Simulation summary

ωB97M-V//ωB97X-D3(BJ) run on Pt(CH₃)₂(cod)(g) + Zn(C₂H₅)₂(g) → Pt(C₂H₅)(CH₃)(cod)(g) + Zn(C₂H₅)(CH₃)(g), cod: 1,5-cyclooctadiene (remark: not checked against measurements) finished: reaction enthalpy at 298 K = -11.9 kJ/mol, Gibbs energy of reaction at 100 °C and 1 bar = -12.1 kJ/mol, Gibbs energy of reaction at 200 °C and 1 bar = -12.1 kJ/mol, Gibbs energy of reaction at 300 °C and 1 bar = -12.1 kJ/mol, Gibbs energy of reaction at 400 °C and 1 bar = -12.1 kJ/mol
PW6B95-D3(BJ)//ωB97X-D3(BJ) run on the gas-phase protolysis Ir(Me-amd)(CO)2 + HCl → IrCl(CO)2 + HMe-amd, HMe-amd: N,N'-dimethylacetamidine, Me-amd: N,N'-dimethylacetamidinate (remark: the same calculation in ωB97M-V missed its lab check on transition metals' reaction enthalpies) finished: reaction enthalpy at 298 K = 63.5 kJ/mol
ωB97M-V//ωB97X-D3(BJ) run on gas-phase insertion reaction of SiF₂ with IrCl₃ giving Ir(SiClF₂)Cl₂ (remark: this method missed its lab check on transition metals' reaction enthalpies; strong spin-orbit coupling is left out) finished: reaction enthalpy at 298 K = -311.5 kJ/mol, Gibbs energy of reaction at 100 °C and 1 bar = -249.1 kJ/mol, Gibbs energy of reaction at 200 °C and 1 bar = -231.9 kJ/mol, Gibbs energy of reaction at 300 °C and 1 bar = -214.7 kJ/mol, Gibbs energy of reaction at 400 °C and 1 bar = -197.7 kJ/mol
PW6B95-D3(BJ)//ωB97X-D3(BJ) run on gas-phase ligand exchange Mo(CH2CHCH2)Cp(CO)2 + Al(C2H5)3 → Mo(C2H5)Cp(CO)2 + Al(CH2CHCH2)(C2H5)2 (remark: not checked against measurements) finished: reaction enthalpy at 298 K = 78.9 kJ/mol
PBE0-D3(BJ)//ωB97X-D3(BJ) run on gas-phase reaction Mo(MeCp)(CO)(NO) + Si(OH)(CH3)(OSiH3)2 → MoH(OSi(CH3)(OSiH3)2)(MeCp)(CO)(NO), second reactant: a molecular model of a silanol beside a methyl; surface modeled: a low-k organosilicate (remark: not checked against measurements; the path may end in a higher isomer of the product) finished: reaction enthalpy at 298 K = -121.1 kJ/mol
PW6B95-D3(BJ)//ωB97X-D3(BJ) run on gas-phase proton-transfer reaction MoCl₂I₂ + HI → MoClI₃ + HCl (remark: the same calculation in ωB97M-V missed its lab check on transition metals' reaction enthalpies) finished: reaction enthalpy at 298 K = -11.3 kJ/mol
PW6B95-D3(BJ)//ωB97X-D3(BJ) run on gas-phase insertion reaction of GeH₂ with SiCl₄ giving GeH₂ClSiCl₃ finished: reaction enthalpy at 298 K = -150.4 kJ/mol
PW6B95-D3(BJ)//ωB97X-D3(BJ) run on gas-phase oxidative addition NbCp(CO)3 + Si2H6 → Nb(SiH3)2Cp(CO)3 (remark: the same calculation in ωB97M-V missed its lab check on transition metals' reaction enthalpies) finished: reaction enthalpy at 298 K = -136.6 kJ/mol
r2SCAN-D4//ωB97X-D3(BJ) run on gas-phase reaction WCl5 + SiH3OH → W(OSiH3)Cl4 + HCl, second reactant: a molecular model of a lone silanol, in its smallest model; surface modeled: silica (remark: not checked against measurements; strong spin-orbit coupling is left out) finished: reaction enthalpy at 298 K = -36.8 kJ/mol
r2SCAN-D4//ωB97X-D3(BJ) run on gas-phase reaction Mo((CH3)3CN)2(N(CH3)2)2 + SiH3OH → Mo((CH3)3CNH)((CH3)3CN)(N(CH3)2)2(OSiH3), second reactant: a molecular model of a lone silanol, in its smallest model; surface modeled: silica (remark: not checked against measurements) finished: reaction enthalpy at 298 K = -57.6 kJ/mol
ωB97M-V//ωB97X-D3(BJ) run on gas-phase abstraction Ru(acac)3 + CH3 → Ru(CH3C(O)CHC(CH2)O)(acac)2 + CH4, acac: acetylacetonate (remark: this method missed its lab check on transition metals' reaction enthalpies) finished: reaction enthalpy at 298 K = -48.1 kJ/mol, Gibbs energy of reaction at 100 °C and 1 bar = -44.4 kJ/mol, Gibbs energy of reaction at 200 °C and 1 bar = -43.4 kJ/mol, Gibbs energy of reaction at 300 °C and 1 bar = -42.3 kJ/mol, Gibbs energy of reaction at 400 °C and 1 bar = -41.2 kJ/mol
CCSD(T)//ωB97X-D3(BJ) run on gas-phase formation of PtF₅I and AlFI₂ from PtF₆ and AlI₃ via ligand exchange (remark: not checked against measurements; strong spin-orbit coupling is left out) finished: reaction enthalpy at 298 K = -247.8 kJ/mol
CCSD(T)//ωB97X-D3(BJ) run on bimolecular gas-phase abstraction step SiCl₃ + VCl₄ → SiCl₄ + VCl₃ (remark: the same calculation in ωB97M-V missed its lab check on transition metals' reaction enthalpies) finished: reaction enthalpy at 298 K = -149.7 kJ/mol
ωB97M-V//ωB97X-D3(BJ) run on the gas-phase ligand exchange SiF4 + TiCl4 → SiClF3 + TiCl3F (remark: not checked against measurements) finished: reaction enthalpy at 298 K = 26.0 kJ/mol, Gibbs energy of reaction at 100 °C and 1 bar = 16.6 kJ/mol, Gibbs energy of reaction at 200 °C and 1 bar = 14.0 kJ/mol, Gibbs energy of reaction at 300 °C and 1 bar = 11.2 kJ/mol, Gibbs energy of reaction at 400 °C and 1 bar = 8.4 kJ/mol
r2SCAN-D4//ωB97X-D3(BJ) run on gas-phase protonolysis of CpRh(butadiene) by PH₃, giving Rh(CH₂CHCHCH₂)(PH₂) and CpH (remark: the same calculation in ωB97M-V missed its lab check on transition metals' reaction enthalpies) finished: reaction enthalpy at 298 K = 163.1 kJ/mol
PBE0-D3(BJ)//ωB97X-D3(BJ) run on gas-phase ligand exchange Cp2WH2 + TiCl₄ → Cp2W(H)Cl + TiHCl₃ (remark: not checked against measurements) finished: reaction enthalpy at 298 K = 109.8 kJ/mol